Computed values

rhombohedral Al3Ga3InAs7 (No. 160) | r²SCAN+D3(BJ)-ATM+SOC (remark: doubtful: it includes the strain energy of another functional's geometry) | formation energy per atom -0.5 eV atom⁻¹
tetragonal Pt4V3 (No. 139) | MGGAC | DOS within ~0.2 eV of EF 0.872 states/eV per atom
Pt4CoNi5 (P4/mmm) | DFT-LDA | c13 214.5 GPa | c33 306.0 GPa | c44 142.5 GPa | max. atomic spin moment ms 1.769 μB | magnetocrystalline anisotropy K per atom (K > 0 for an easy axis) 0.373 meV/atom | E_MCA/V (easy axis positive) 4.949 MJ/m³
ScSiSe3 (R-3), +4.5% biaxial strain in the (0001) plane | HSE06+D3 | perpendicular strain ε⊥ along the (0001) normal -2.505 %
tetragonal ZnMg2Se2Te (No. 119), +2.25% shear deformation between [100] and [001] | evGW@r²SCAN | calculated energy gap 3.5 eV
monoclinic CdSn2O2I2 (No. 12) | vdW-DF-cx | B0 36 GPa
C5H6O2 (P21/c), at 4.5 GPa | HSE06+D3(BJ) | lowest optical phonon frequency at Γ (imaginary shown as negative) 62.50 1/cm
rhombohedral Co3IrZr2 (No. 166) | LDA (VWN) | DOS within ~0.2 eV of EF 1.191 states/eV per atom